First-principles data

* reaction Al(dmap)* → Al* + dmap* on Al/Cu-terminated η2-CuAl(001) (axes b < c < a), dmap: 1-dimethylamino-2-propoxide: optB88-vdW//rev-vdW-DF2 (remark: the same calculation in rev-vdW-DF2 missed its lab check; DFT didn't follow the whole path) activation barrier from the adsorbed reactant 1.23 eV
* a-In–Ga–Zn–O with cation ratio In:Ga:Zn = 3:2:1, Zn atom (bonded to 4 O at 1.92 to 2.04 Å), defect-free, melt-quenched sample 7: HSE06 on r2SCAN geometries (remark: such values missed their lab check; a learned potential made the glass) quadrupole coupling C_Q of ⁶⁷Zn 25.2 MHz
* rutile GeO₂ (P42/mnm) with a 2.08% Sb fraction on the Ge sublattice (7.5×10²⁰ cm⁻³), periodic neutral impurities, r2SCAN lattice of the undoped host, spin-orbit coupling neglected: TASK on r2SCAN geometries (remark: not checked against measurements) number of free electrons per dopant 1
* bare W(110), Si atom (bonded to 3 Cl and Si; one of 2 alike) of intact adsorbed Si2Cl6, coverage 0.88 per nm²: RPBE ΔSCF on r2SCAN+rVV10 geometries (remark: not checked against measurements; at best metastable, as a reacted form is lower) core-level Si 2p3/2 binding-energy shift (relative to Si bonded to 3 Cl and Si in gaseous Si2Cl6, after adding the adsorbate-free surface's work function) -1.86 eV
* oxygen vacancy (V_O) in the vicinity of the HfSiO₄/Si(001) interface, 0.9 Å into the amorphous HfSiO4 from interface 1, the upper (001) face of Si against HfSiO4, total charge 0, reaction: Si-Si + H2 → Si-H + H-Si: HISS (remark: one path at one site in one model; not checked against measurements) energy of the initial state relative to the neutral site alone and H2 in the gas 0.23 eV, energy of the transition state relative to the neutral site alone and H2 in the gas 1.79 eV, energy of the final state relative to the neutral site alone and H2 in the gas -0.61 eV
* Co(CO)₃(NO) on Al/Co-terminated CoAl(110) with 17.6 preadsorbed Co atoms per nm², cell cross-section 0.91 nm^2: rev-vdW-DF2 (remark: it may split as it lands) Co-N bond length within the adsorbate 1.92 Å, N-O bond length within the adsorbate 1.37 Å
* columbium (Im3̄m), unsupported nanowire of diameter 2.05 nm with its axis along [100], made, 60 atoms in one repeat length: PBEsol on rescaled r2SCAN geometries density of states at the Fermi level 1.17 states/(eV atom)
* amorphous Ga-Zn oxide (Ga:Zn = 2:1), Ga atom (bonded to 4 O; 2.46 Å from the defect) at interstitial H (charge -1; as a hydroxyl; nearest metals Ga at 2.5 Å, Zn at 2.5 Å, Zn at 2.5 Å, Zn at 2.6 Å and Ga at 2.7 Å): LAK on r2SCAN geometries (remark: such values missed their lab check; a learned potential made the glass; metals trap two of the electrons; includes a lasting rearrangement of the glass; the sign means little, as η is near 1) quadrupole coupling C_Q of ⁷¹Ga -12.1 MHz